First-principles data

Calculations on Ta2W2Mo [I4mm] (uniaxially strained by +1% along [100]) with r2SCAN meta-GGA yield a cell volume per atom of 17 Å^3/atom.
With HSE06 hybrid DFT, we obtain for MgHg4SeTe4 [Imm2] a calculated band gap Eg of 0.3 eV.
With HSE06 hybrid DFT, we obtain for TaMoIrPt [Pmmm] (remark: doubtful: it includes the strain energy of another functional's geometry) an E_form of -0.6 eV atom⁻¹.
Calculations on Ti4Bi2Sb5As [Amm2] (+2.4% equibiaxial strain in (010), other strain components zero) with DFT (PBEsol) yield a DOS near EF (about ±0.4 eV) of 0.497 states/eV per atom, an energy relative to the unstrained structure of 16.33 meV atom⁻¹ and an average in-plane stress (tensile positive) of 4.829 GPa.
With HSE06 hybrid DFT, we obtain for GaAl4As3Bi2 [R3m] (remark: doubtful: it includes the strain energy of another functional's geometry) an E_form of -0.3 eV atom⁻¹.
With rev-vdW-DF2, we obtain for Sn7S2SeTe4 [R3m] (constrained to the Ge7S2SeTe4 lattice) a DOS near EF (about ±0.4 eV) of 0.190 states/eV per atom.
With rVV10, we obtain for MgBr2 [R-3m] an E_form of -1.8 eV atom⁻¹. When MgBr2 (CdI2 type, P-3m1) is measured, the formation enthalpy is -123.7 kcal/mol (298 K).
Calculations on Zn3Se2Te [I-4m2] with DFT (PBEsol) yield a c13 of 47.90 GPa, a c33 of 80.39 GPa, a c44 of 35.10 GPa, a Poisson's ratio from the Hill-averaged bulk and shear moduli of 0.306, a polycrystalline longitudinal elastic wave velocity vl of 4.146 km s⁻¹ and a transverse elastic wave velocity in the polycrystal of 2.192 km s⁻¹.